DFT results

Crystal  System  Theory  Remark  Result
a-SiO2 slab with 4.1 surface OH per nm²  reaction O-H* + Ru(tmm)(CO)3 → O-Ru(CO)3(tmm·H)* (Ru(tmm)(CO)3 = tricarbonyl(trimethylenemethane)ruthenium) at a full inhibitor layer of 1,2,4-triazole (bound by triazole + OH* → C2H2N3* + H2O; 3.4 per nm²), slab cell with a surface area of 1.45 nm²  HSE06-D3(BJ)//r2SCAN+rVV10  not checked against measurements; an unconfirmed saddle; one patch of a glass that a learned potential made; the slab has a lower form  TS energy relative to separated reactants 1.73 eV; activation energy from the adsorbed state 2.34 eV; shift of the transition-state energy by the inhibitor, inhibited less uninhibited surface, each at its best site 1.61 eV
clean (0001) surface of ruthenium  reaction RuO4 → RuO3* + O* at a full inhibitor layer of thiophene (bound by thiophene → C4H4S*; 2.5 per nm²), slab cell with a surface area of 1.57 nm²  optB88-vdW//r2SCAN+rVV10  not checked against measurements; an unconfirmed saddle  TS energy relative to separated reactants -2.22 eV; activation energy from the adsorbed state 0.49 eV; shift of the transition-state energy by the inhibitor, inhibited less uninhibited surface, each at its best site 2.34 eV
amorphous Si3N4 with 4.3 NH2 and 4.3 NH per nm²  reaction [C5H7O2]* + RuCp2 → C5H5* + [C5H7O2]Ru(C5H5) (RuCp2 = bis(cyclopentadienyl)ruthenium) at a full inhibitor layer of acetylacetone (enol) (bound by Hacac + NH2* → C5H7O2* + NH3; 3.4 per nm²), less one molecule per cell,, 1.16 nm² cell  rev-vdW-DF2//r2SCAN+rVV10  not checked against measurements; from a constrained structure, not a true saddle; its edge-sharing tetrahedra may be unusually reactive; one patch of a glass that a learned potential made; the slab has a lower form  TS energy relative to separated reactants 4.97 eV; activation energy from the adsorbed state 5.62 eV
bare TiN(100)  reaction Ru(EtCp)2 → C14H17Ru* + H* (by C-H scission, on the surface's metal atoms; Ru(EtCp)2 = bis(ethylcyclopentadienyl)ruthenium) at a full inhibitor layer of aniline (bound by aniline → C6H6N* + ½ H2; 4.5 per nm²), 1.78 nm² cell  optB88-vdW//r2SCAN+rVV10  not checked against measurements; from a constrained structure, not a true saddle  TS energy relative to separated reactants 2.30 eV; activation energy from the adsorbed state 3.01 eV; shift of the transition-state energy by the inhibitor, inhibited less uninhibited surface, each at its best site 2.09 eV
a-Al2O3 slab with 7.2 surface OH per nm²  reaction Mo(CO)6 → Mo(CO)5* + CO at a full inhibitor layer of aniline (bound by aniline + OH* → C6H6N* + H2O; 4.5 per nm²), slab cell with a surface area of 1.11 nm²  HSE06-D3(BJ)//r2SCAN+rVV10  not checked against measurements; from a constrained structure, not a true saddle; one patch of a glass that a learned potential made; the slab has a lower form  TS energy relative to separated reactants 7.50 eV; activation energy from the adsorbed state 7.90 eV
clean (111) surface of copper  reaction Ru(EtCp)2 → Ru(EtCp)* + EtCp* (Ru(EtCp)2 = bis(ethylcyclopentadienyl)ruthenium) at a full inhibitor layer of benzenethiol (bound by PhSH → C6H5S* + ½ H2; 5.4 per nm²), less one molecule per cell,, slab cell with a surface area of 1.48 nm²  rev-vdW-DF2//r2SCAN+rVV10  not checked against measurements; a surface atom is drawn up, over an unknown barrier; from a constrained structure, not a true saddle  TS energy relative to separated reactants 3.31 eV; activation energy from the adsorbed state 3.83 eV; shift of the transition-state energy by the inhibitor, inhibited less uninhibited surface, each at its best site 3.21 eV
clean (110) surface of tungsten  reaction Hf(NMe2)4 → C8H23HfN4* + H* (by C-H scission; Hf(NMe2)4 = tetrakis(dimethylamido)hafnium) at a full inhibitor layer of 1,2,4-triazole (bound by triazole → C2H3N3*; 2.7 per nm²), slab cell with a surface area of 1.48 nm²  r2SCAN+rVV10  not checked against measurements  TS energy relative to separated reactants -1.02 eV; activation energy from the adsorbed state 0.28 eV; shift of the transition-state energy by the inhibitor, inhibited less uninhibited surface, each at its best site 2.59 eV; ΔE, separated reactants → adsorbed products -1.61 eV
amorphous organosilica (SiCOH) with a quarter of its siloxane linkages replaced by Si-CH2-Si (represented by Si32C16O48H32)  reaction Si-O + NH3 → Si-NH2 + H-O of one molecule with one Si-O bond, averaged over 3 representative bonds  PBE0-D3(BJ) on r2SCAN+rVV10 geometries  barely checked against measurements; the glass is a bond-switching model; probably about 0.2 eV too low, to judge by coupled cluster on molecules  transition state energy E_TS (referenced to the free gas and pristine glass) 2.03 eV; E_a (from the molecule's lowest state next to the bond) 2.20 eV